RbAlSe₂O₈ [#164] by r2SCAN meta-GGA → electron effective mass m* 0.50 m_0
Cu₂SnS₂Te [#44] by HISS → theoretical E_g 1.3 eV
MnPt2Co [I4/mmm] by r2SCAN meta-GGA (remark: not the ground state; doubtful: it includes the strain energy of another functional's geometry) → formation enthalpy -0.4 eV atom⁻¹
Sc₂Sn [#129] by OFR2 → V/N 23 Å³ per atom
TaMnAu₆ [#12] by HSE06 hybrid DFT → theoretical E_g 0.0 eV
Au₃Bi₃Te₅Se [#8], at the lattice parameters of In₃Bi₃Te₅Se by HISS → theoretical minimum vertical band gap 1.494 eV
CdSn₂Se₃ [#139] by r2SCAN meta-GGA → R(589 nm) 55.72 %, optical constant n at 589 nm 4.801, k at 589 nm 3.118, optical constant n at 193 nm 1.206, k at 193 nm 1.623
HfNiSi₂ [#63] by HSE06 hybrid DFT → V/N 14 Å³ per atom
PbSiC₂ [#25] by r²SCAN+rVV10 → theoretical E_g 0.0 eV
Fe₂CoPd₃ [#10] by r2SCAN meta-GGA → density of states within about 0.2 eV of the Fermi energy 0.595 states/eV per atom, spin polarisation near the Fermi level -60.31 %, highest spin moment of any atom 3.333 μ_B
NbW₂MoS₈ [#156], -2.4% [11̄00] uniaxial strain by rev-vdW-DF2 → density of states within about 0.4 eV of the Fermi energy 0.203 states/eV per atom
B₄BiAsSb₂ [#38], ε_biax = +0.8% in the (001) plane by LAK → onset of the high-absorption region (α ≥ 10/μm) 2.881 eV, R(589 nm) 31.79 %, optical constant n at 589 nm 3.584, k at 589 nm 0.065, optical constant n at 193 nm 2.150, k at 193 nm 3.092
VNi₇ [#225] by MEAM (force field) → G_VRH 87.18 GPa, modulus of elasticity (Hill average) 225.6 GPa, C11 263.8 GPa, C12 141.9 GPa, C44 110.8 GPa, Poisson's ratio (Voigt–Reuss–Hill average) 0.294
Rh₄CuZnGa₂ [#123] by HSE06 hybrid DFT → density of states within about 0.2 eV of the Fermi energy 0.273 states/eV per atom
Al₂B₄As₃PSb₂ [#8], +1.5% [010] uniaxial strain by GGA-PBEsol → electron effective mass m* 0.31 m_0
MoAgPt [#65] by EAM (force field) (remark: doubtful: it relaxed to a cell whose proportions differ from the given one's by over 8%) → frequency of the lowest Γ-point optical mode (negative values denote imaginary frequencies) 74.94 cm⁻¹
TaNb₂VN₄ [#25], ε_biax = +2% in the (001) plane by PET-OMAD-S+D3(BJ) (machine-learned potential) → V/N 10 Å³ per atom
KAgHgS2 [C2/m], -1.5% biaxial strain in the (010) plane by r2SCAN meta-GGA (remark: doubtful) → hole effective mass (harmonic mean over directions) 0.323 m_0
AgCrP₂S₆ [#13], +2.4% uniaxial deformation along [001], cell otherwise fixed by r²SCAN+rVV10 (remark: not the ground state) → net magnetic moment μ 0.3 μB per atom
HgGeSe [#31] by DFT-LDA → formation enthalpy -0.1 eV atom⁻¹
Ba₃W₂O₉ [#166] by GGA-PBEsol → bulk modulus 112 GPa
La₂Sc₃LuO₉ [#156] by GGA-PBEsol → V/N 13 Å³ per atom
Ga4Al2P3As3 [Pm] by r2SCAN meta-GGA (remark: doubtful) → electron effective mass m* 0.20 m_0
NiRh₇Pd₂ [#5] by r2SCAN meta-GGA → theoretical E_g 0.0 eV
Al₄P₂AsSb [#156] by B3PW91 → theoretical E_g 1.5 eV
AgCu₂VSe₄ [#111] by optB88-vdW → formation enthalpy -0.3 eV atom⁻¹
MgPtNiIn [#216] by GGA-PBEsol → formation enthalpy -0.4 eV atom⁻¹
MgCo₂F₆ [#162] by DFT-LDA → formation enthalpy -2.6 eV atom⁻¹
CaAg₂ [#74], ε_biax = +1% in the (001) plane by CHGNet 0.3.0 (machine-learned potential) → strain energy E_s 0.409 meV per atom, mean in-plane stress σ_∥ (positive = tensile) 0.257 GPa
LuGaB₂O₆ [#148], ε_biax = +3% in the (0001) plane by HSE06 hybrid DFT → theoretical E_g 6.5 eV
Cs₄CuAuAs₂ [#12] by PET-OMAD-S (machine-learned potential) (remark: without LO-TO splitting) → highest optical phonon frequency at Γ 264 cm⁻¹
MoCoGe [#62] by r2SCAN meta-GGA → density of states within about 0.4 eV of the Fermi energy 0.833 states/eV per atom